DFT results

RbLi2InCl6 (R-3) by r²SCAN+rVV10 → electron effective mass 0.98 m0
PSe (C2/m) by r²SCAN+rVV10 → electron effective mass 0.31 m0
Ag2NiTi2S6 (P-31m) by DFT-r2SCAN → electron effective mass 1.90 m0
CsMn2GeCl8 (P-3) by r²SCAN+U+rVV10 → electron effective mass 0.87 m0
Tl6I5Br (C2/m) by r²SCAN+rVV10 → electron effective mass 0.32 m0
C2H6MnO6 (P21/c) by r²SCAN+U+rVV10 → electron effective mass 6.90 m0
Ca4CuP3 (P63/mmc) by DFT-r2SCAN → electron effective mass 1.90 m0
Rb2Cu2SeS (Amm2) by r²SCAN+rVV10 → electron effective mass 0.39 m0
Li3Er2ScSe6 (C2/m) by DFT-r2SCAN → electron effective mass 0.54 m0
C6O3N6 (P63/m) by r²SCAN+rVV10 → electron effective mass 3.10 m0
YCrBr6 (C2) by r²SCAN+U+rVV10 → electron effective mass 3.00 m0
TeF4 (P212121) by r²SCAN+rVV10 → electron effective mass 1.60 m0
CuMg30MnO32 (P4/mmm) by r²SCAN+U → electron effective mass 13.00 m0
LiVN2 (Pna21) by DFT-r2SCAN → electron effective mass 1.40 m0
C6H4N3NaO3S (P21/c) by r²SCAN+rVV10 → electron effective mass 6.20 m0
Al3BN4 (Cm) by DFT-r2SCAN → electron effective mass 0.47 m0